Calculated properties

formula & case & theory & remark & result \\
\hline
monoclinic HfO2(001) on amorphous SiO2 & Hf atom (bonded to 6 O at 2.04 to 2.17 Å; 2.2 Å from the defect's centre; 6.2 Å into the monoclinic HfO2 from the other interface) at an O vacancy (charge +1; spin moment 1 μB; 5.9 Å into the monoclinic HfO2 from the interface) in a stack & PBEsol ΔSCF on HSE06 geometries & atoms' shifts narrowly missed their lab check; one small model of the interface; the mean of any spin-split line; includes a move of the unpaired electrons, which photoemission may not show; the frozen core made Hf's shifts 21% too large in test molecules & change in the same atom's Hf 4f binding energy on introducing the defect 0.07 eV \\
V_Si decorated with H near the a-SiO2/a-InGaZnO4 interface & within non-crystalline SiO2, 1.8 Å from interface no. 1 & HSE06 & one site in one model; includes a wider rearrangement of the stack; this method missed its lab check & Fermi level above the amorphous InGaZnO4 VBM at which charge states +1 and -1 have equal formation energy 2.12 eV \\
F-bearing a-Al2O3 + 5.4 HF(ads)/nm² in a rearranged geometry & removal of one surface atom as H2O(g), A = 1.11 nm² per surface cell & r²SCAN+rVV10 & not checked against measurements; a rebuilt layer, which a real surface needn't reach; an upper bound; one patch of a glass that a learned potential made & removal energy of the most easily removed site found, with surface species providing any ligands 1.29 eV \\
La(OAc)2⁺ + OAc + 2e⁻ channel in electron ionization of gas-phase La(OAc)3 & - & ωB97M-V//ωB97X-D3(BJ) & not checked against measurements & thermochemical reaction threshold ΔE(0 K) 10.92 eV \\